First-principles data

Calculations on the (100) surface plane of Rh2Ge (rhodium germanide) (Pnma) (thickness t = 10.8 Å) with PET-OMat-S (machine-learned potential) yield a surface energy of 1.73 J/m2.

With r2SCAN meta-GGA, we obtain for the (010) surface plane of ScTiGe4 (scandium titanium germanide) (Amm2) (thickness t = 5.6 Å) (remark: doubtful: the cell's symmetry or starting geometry may have kept it from a lower structure) a surface energy of 1.63 J/m2.

Calculations on intermetallic Co2NiCu2 (110) (I4mm) (thickness t = 3.5 Å) with DFT (PBEsol) yield a surface energy of 2.32 J/m2.

Calculations on intermetallic RuNi (11-20) (P3m1) (thickness t = 3.9 Å) with DFT (PBEsol) yield a surface energy of 3.07 J/m2.

Calculations on the (110) surface plane of RuPtP (ruthenium platinum phosphide) (F-43m) (thickness t = 15.7 Å) with DFT-LDA (remark: doubtful: it includes the strain energy of another functional's geometry) yield a surface energy of 2.17 J/m2.

Calculations on the (110) surface of Rh8Cu (I4/mmm) (22.6 Å film) with BEEF-vdW (remark: doubtful: it includes the strain energy of another functional's geometry) yield a surface energy of 2.23 J/m2.

With DFT-LDA, we obtain for intermetallic NbRhNi2 (001) (Pmmn) (thickness t = 13.8 Å) (remark: doubtful: it includes the strain energy of another functional's geometry) a surface energy of 2.95 J/m2.

With r2SCAN+SOC, we obtain for the (11-20) surface plane of Sc2Te3 (scandium telluride) (R-3) (thickness t = 14.1 Å) (remark: doubtful: it includes the strain energy of another functional's geometry) a surface energy of 0.55 J/m2.

Calculations on the (100) surface plane of Ru2ZnO6 (ruthenium zinc oxide) (P4_2/mnm) (thickness t = 9.1 Å) with HSE12s (remark: doubtful: it includes the strain energy of another functional's geometry) yield a surface energy of 0.77 J/m2.

With DFT-LDA, we obtain for intermetallic Nb2Co2In (100) (P4/mbm) (thickness t = 3.5 Å) (remark: doubtful: it includes the strain energy of another functional's geometry) a surface energy of 2.64 J/m2.

With MACE-MPA-0 (machine-learned potential), we obtain for intermetallic CaNbRh2 (110) (P4/mmm) (thickness t = 6.7 Å) a surface energy of 1.13 J/m2.

Calculations on the (100) surface of In2Te (Cmcm) (4.3 Å film) with SCAN+rVV10 (remark: doubtful: it includes the strain energy of another functional's geometry) yield a surface energy of 0.39 J/m2.

With HSE06 hybrid DFT, we obtain for the (100) surface of Au2SnBi (Pmmn) (11.0 Å film) (remark: doubtful: it includes the strain energy of another functional's geometry) a surface energy of 0.60 J/m2.

Calculations on the (100) surface plane of NbCrTe5 (niobium chromium telluride) (P2_1/m) (thickness t = 8.8 Å) with MS-B86bl (remark: doubtful: it includes the strain energy of another functional's geometry) yield a surface energy of 0.55 J/m2.

Calculations on the (11-20) surface plane of TaMoN (tantalum molybdenum nitride) (R3m) (thickness t = 5.9 Å) with BEEF-vdW (remark: doubtful: it includes the strain energy of another functional's geometry) yield a surface energy of 2.57 J/m2.

Calculations on intermetallic NbAu2 (001) (Cmcm) (thickness t = 12.0 Å) with SOGGA (remark: doubtful: it includes the strain energy of another functional's geometry) yield a surface energy of 1.43 J/m2.